First-principles data

Formula, Symmetry, Method, Remark, E_form [eV/atom]
ruthenium gallium oxide (RuGaO3), R-3, r2SCAN, doubtful: it includes the strain energy of another functional's geometry, -1.46